When substrate-free 1L 1T-ZrSe2 containing an intralayer H interstitial is calculated with rev-vdW-DF2 (remark: depends on the cell's size; the same atoms are lower as another defect; not checked against measurements), the binding energy of the free neutral atom to the sheet (positive if bound) is 1.46 eV.